At the transition-state theory on PBE0-D3(BJ) level, the gas-phase reaction GeI4 + HF → GeFI3 + HI (remark: not checked against measurements; the barrier from the reactants' complex may be much higher) shows a log10 k_eff (s⁻¹) per molecule at 100 Pa co-reactant pressure and 200 °C of -9.8, a log10 k_eff (s⁻¹) per molecule at 100 Pa co-reactant pressure and 300 °C of -7.5 and a log10 k_eff (s⁻¹) per molecule at 100 Pa co-reactant pressure and 400 °C of -5.9.
At the transition-state theory on ωB97M(2)//PBE0-D3(BJ) level, the gas-phase reaction RuCpEt(CO)2 + H2 → RuCpH(CO)2 + C2H6 (remark: not checked against measurements; oxidative addition wasn't searched) shows a log10 k_eff (s⁻¹) per molecule at 100 Pa co-reactant pressure and 200 °C of -19.0, a log10 k_eff (s⁻¹) per molecule at 100 Pa co-reactant pressure and 300 °C of -14.9 and a log10 k_eff (s⁻¹) per molecule at 100 Pa co-reactant pressure and 400 °C of -12.1.
According to transition-state theory on r2SCAN-D4//PBE0-D3(BJ), the gas-phase reaction TeBr2 + NH3 → TeBr(NH2) + HBr (remark: not checked against measurements; the barrier from the reactants' complex may be much higher) has a log10 k_eff (s⁻¹) per molecule at 100 Pa co-reactant pressure and 200 °C of -7.9, a log10 k_eff (s⁻¹) per molecule at 100 Pa co-reactant pressure and 300 °C of -6.1 and a log10 k_eff (s⁻¹) per molecule at 100 Pa co-reactant pressure and 400 °C of -4.8.
According to transition-state theory on PBE0-D3(BJ), the gas-phase reaction La(dmap)3 + H2O → La(OH)(dmap)2 + Hdmap (dmap: 1-dimethylamino-2-propoxo) (remark: not checked against measurements; the saddle lies below the separated products; the reactants first form a complex; the barrier from the reactants' complex may be much higher) has a log10 k_eff (s⁻¹) per molecule at 100 Pa co-reactant pressure and 200 °C of 4.7, a log10 k_eff (s⁻¹) per molecule at 100 Pa co-reactant pressure and 300 °C of 5.6 and a log10 k_eff (s⁻¹) per molecule at 100 Pa co-reactant pressure and 400 °C of 6.2.
According to transition-state theory on CCSD(T)//PBE0-D3(BJ), the gas-phase reaction MoEt6 + NH3 → MoEt5(NH2) + C2H6 (remark: not checked against measurements; the barrier from the reactants' complex may be much higher) has a log10 k_eff (s⁻¹) per molecule at 100 Pa co-reactant pressure and 200 °C of -8.8, a log10 k_eff (s⁻¹) per molecule at 100 Pa co-reactant pressure and 300 °C of -6.8 and a log10 k_eff (s⁻¹) per molecule at 100 Pa co-reactant pressure and 400 °C of -5.4.
At the transition-state theory on r2SCAN-D4//PBE0-D3(BJ) level, the gas-phase reaction Zr(NEt2)4 + HF → ZrF(NEt2)3 + HNEt2 (remark: not checked against measurements; the reactants first form a complex; the barrier from the reactants' complex may be much higher; at the collision or kT/h limit) shows a log10 k_eff (s⁻¹) per molecule at 100 Pa co-reactant pressure and 200 °C of 6.9.
According to transition-state theory on ωB97M-V//PBE0-D3(BJ), the gas-phase reaction Ni(MeCp)2 + H2 → Ni(MeCp)H + MeCpH (remark: not checked against measurements; oxidative addition wasn't searched) has a log10 k_eff (s⁻¹) per molecule at 100 Pa co-reactant pressure and 200 °C of -13.2, a log10 k_eff (s⁻¹) per molecule at 100 Pa co-reactant pressure and 300 °C of -10.2 and a log10 k_eff (s⁻¹) per molecule at 100 Pa co-reactant pressure and 400 °C of -8.1.
According to transition-state theory on r2SCAN-D4//PBE0-D3(BJ), the gas-phase reaction SiMeCl3 + HF → SiMeFCl2 + HCl (remark: not checked against measurements; the barrier from the reactants' complex may be much higher) has a log10 k_eff (s⁻¹) per molecule at 100 Pa co-reactant pressure and 200 °C of -8.5, a log10 k_eff (s⁻¹) per molecule at 100 Pa co-reactant pressure and 300 °C of -6.6 and a log10 k_eff (s⁻¹) per molecule at 100 Pa co-reactant pressure and 400 °C of -5.1.